First-principles data

We ran EAM (force field) on Fe5Co2Ni (No. 35) (remark: without LO-TO splitting) and found that its highest Γ-point phonon frequency is 317 1/cm.
We ran hybrid DFT (HSE06) on HfTi2B4 (No. 71) (remark: without LO-TO splitting) and found that its highest Γ-point phonon frequency is 808 1/cm.
We ran MACE-MPA-0 (machine-learned potential) on TiNiB (P-3m1) (remark: without LO-TO splitting) and found that its highest Γ-point phonon frequency is 892 1/cm.
When ordered Cs0.5K0.5ZnBi (No. 164) is calculated with DFT-PBEsol (remark: without LO-TO splitting), the highest Γ-point phonon frequency is 165 1/cm.
We ran AM05 on NaBe4As3 (No. 123) (remark: without LO-TO splitting) and found that its highest Γ-point phonon frequency is 560 1/cm.
We ran DFT-PBEsol on SrCr2NiF8 (No. 65) (remark: without LO-TO splitting) and found that its highest Γ-point phonon frequency is 465 1/cm.
We ran DFT (r2SCAN) on PuS (Pm-3m) (remark: doubtful; without LO-TO splitting) and found that its highest Γ-point phonon frequency is 165 1/cm.
We ran PET-OMat-S (machine-learned potential) on Co9InSn2 (P4/mmm) (remark: without LO-TO splitting) and found that its highest Γ-point phonon frequency is 241 1/cm.